r2SCAN meta-GGA gives tetragonal lithium copper indium fluoride (LiCuInF$_6$) in P4$_2$nm an average electron effective mass of 45.00 m_e.